Simulation summary

We ran PBEsol on Ca2SeF2 (P-3m1, No. 164) and found that its lowest Γ-point phonon frequency excluding acoustic modes (imaginary reported as negative) is 150.4 1/cm, its ⟨ε∞⟩ is 3.727, its static refractive index n(0) averaged over directions is 1.931 and its birefringence n∥ − n⊥ relative to the optic axis is -0.133.